[r²SCAN] HfNi3Au2 (R3m): magnetic moment = 0.00 μB/atom
[r²SCAN] MgPaF6 (#87): volume = 17.9 A^3/atom
[r2SCAN+rVV10] RbKBr (P-3m1): heat of formation = -1.29 eV atom⁻¹
[GGA-PBEsol] CeThN3 (#12): heat of formation = -1.41 eV atom⁻¹